DFT results

antiparallel bilayer of boron phosphide in Ab Cb stacking, stacking sequence read from the bottom up, capital letters denote anions by HSE06-D3(BJ) on r2SCAN+rVV10 geometries (remark: not checked against measurements; sensitive to the layer spacing, which this method didn't relax) -> energy relative to Ab Ba stacking -54.73 meV per unit cell